Computed values

| Compound | Space group | System | Theory | Remark | CBM effective mass [m_0] |
|---|---|---|---|---|---|
| Na3PO4 | I-42m | on the lattice of Ag3PO4 | DFT (PBEsol) | - | 0.50 |
| monoclinic NaHSe | P21/m | - | r2SCAN meta-GGA | - | 0.30 |
| In6TeSe2S3 | P3m1 | - | r²SCAN+D3(BJ) | - | 0.14 |
| monoclinic Sr5N2Se2 | C2/m | +3% biaxial strain in the (001) plane | HSE06 hybrid DFT | - | 0.26 |
| rhombohedral NiO | R-3m | - | r2SCAN meta-GGA | - | 1.06 |
| rhombohedral CS14 | R-3m | -1.5% biaxial strain in the (0001) plane | r²SCAN+D3(BJ) | - | 0.58 |
| tetragonal BaCaMnO4 | I4mm | +0.5% uniaxial strain along [001] | HSE06 hybrid DFT | doubtful | 0.44 |
| rhombohedral Ti2Si5C7 | R3m | -2.25% biaxial strain in the (0001) plane, other dimensions held | DFT (PBEsol) | - | 0.54 |
| monoclinic C5Cl3MnO5Sn | P21/c | - | rVV10 | - | 1.79 |
| monoclinic Ge5H10N2Te2 | C2/c | at 6 GPa | r²SCAN+rVV10 | - | 0.67 |
| trigonal CsTlSnF6 | P312 | - | DFT (PBEsol) | doubtful | 2.18 |
| orthorhombic Rb3NbSe3Te | Cmc21 | Cm order with 40% unlike pairs | r2SCAN meta-GGA | - | 1.10 |
| TlZn2I5 | C2 | - | DFT-LDA | - | 0.84 |
| rhombohedral Hf3Si2O10 | R-3m | - | r2SCAN meta-GGA | - | 1.13 |
| monoclinic Ga3AlAs4 | Cm | - | DFT-LDA | - | 0.05 |
| triclinic C18H14O2Se2 | P-1 | +1.5% biaxial strain in the (010) plane, other dimensions held | HSE06+D3(BJ) | - | 1.24 |